First-principles data

Formula, Space group, System, Functional, Remark, Result
V2Ni9Ga, P4/mmm, "Zn substituting for Ga, 1 in 4", r²SCAN, doubtful, total magnetic moment per cell 2.505 μ_B
Al3BGa2N6, R3, "mercury-on-gallium substitution (Hg(Ga)) (site 2 of 2), 1 out of 8", r²SCAN, -, total magnetic moment per cell 1 μ_B; largest local spin magnetic moment μ_spin 0.142 μ_B
orthorhombic N2SiZn, Pna21, "ruthenium-on-zinc substitution (Ru(Zn)), 12.5% Ru doping", r2SCAN+D3(BJ), -, total magnetic moment per cell 2 μ_B; largest local spin magnetic moment μ_spin 1.228 μ_B
Hg4Zn2Se3Te3, Pm, "Bi substituting for Te (next to 4 Hg), 1 in 6", LDA, "doubtful: the moment doesn't fit the electron count, so bands are partly filled on this k-mesh", total magnetic moment per cell 0.567 μ_B; largest local spin magnetic moment μ_spin 0.143 μ_B
Al2AsBP2, P3m1, "neutral missing arsenic atom (V(As)), 54-atom supercell", MGGAC, -, total magnetic moment per cell 1 μ_B; largest local spin magnetic moment μ_spin 0.194 μ_B
Bi2OS2, Cmme, "silicon-on-sulfur substitution (Si(S)) (4-fold site), 1 out of 12", optPBE-vdW, "doubtful: the moment doesn't fit the electron count, so bands are partly filled on this k-mesh", total magnetic moment per cell 1.376 μ_B; largest local spin magnetic moment μ_spin 0.249 μ_B
CaCuO4Pt, Imma, "neutral missing platinum atom (V(Pt)), 28-atom supercell", SOGGA11, "doubtful: the moment doesn't fit the electron count, so bands are partly filled on this k-mesh", total magnetic moment per cell 1.444 μ_B; largest local spin magnetic moment μ_spin 0.156 μ_B
beta-Li3O4P, -, "bromine-on-oxygen substitution (Br(O)) (site 3 of 3), 1 out of 16", LAK, -, total magnetic moment per cell 1 μ_B; largest local spin magnetic moment μ_spin 0.304 μ_B